First-principles data

formula & symmetry & system & functional & remark & isotropic ¹¹B hyperfine coupling constant [MHz] & dipolar hyperfine coupling T of ¹¹B (A∥ = a_iso + 2T) [MHz] \\
\hline
h-BN & No. 194 & boron vacancy, at the measured lattice, charge -1, spin 1, about D3h symmetry, nucleus: B with 3 N at 1.44 to 1.45 Å, 2.81 Å from the atom with the most spin, mean of 3 alike & hybrid DFT (HSE06) & in a test radical the isotropic part was over 25% off the all-electron value & -0.91 & 0.53 \\